Calculated properties

Formula & Space group & Case & Theory & Formation energy [eV per atom] & lab value \\
\hline
Ni36Ga4B32S & Pm & no spin & DFT (r2SCAN) & -0.19 & - \\
MoN$_3$Y & C2/c & - & r2SCAN+rVV10 & -1.16 & - \\
Zr2GeTe & P63/mmc & - & DFT (r2SCAN) & -1.01 & - \\
Ga$_{24}$O$_{48}$Si$_5$Zr & P2/m & - & r2SCANh & -2.29 & - \\
hexagonal Al$_2$O$_4$Sr & P6$_3$ & - & DFT (r2SCAN) & -3.32 & Al2O4Sr (P21): formation enthalpy -554.98 kcal/mol (298 K) \\
ClCuO$_2$Pb & Cmcm & - & r2SCAN+rVV10 & -1.07 & - \\
Ag$_2$K$_2$Se$_4$Zr & C222 & - & r2SCAN+rVV10 & -1.09 & - \\
NbTe$_4$Zr & C2/m & - & r2SCAN+D4 & -0.76 & - \\
Ag8Zn15Ga8SnS32 & I-4 & - & r2SCANh & -0.80 & - \\
As$_2$Pd$_2$Sr & I4/mmm & - & r2SCAN+rVV10 & -0.85 & - \\
GeNi$_4$P$_3$Y$_2$ & P4mm & - & DFT (r2SCAN) & -1.00 & - \\
Cu$_3$In & P6$_3$/mmc & - & DFT (r2SCAN) & -0.01 & - \\
MoN$_2$ & Fd-3m & - & DFT (r2SCAN) & -0.11 & - \\
Ca$_5$F$_{22}$Zr$_3$ & P2$_1$2$_1$2 & - & DFT (r2SCAN) & -4.18 & - \\
Ag$_2$Lu & I4/mmm & - & DFT (r2SCAN) & -0.31 & - \\
C$_3$Nb$_2$V$_2$ & C2/m & - & DFT (r2SCAN) & -0.66 & - \\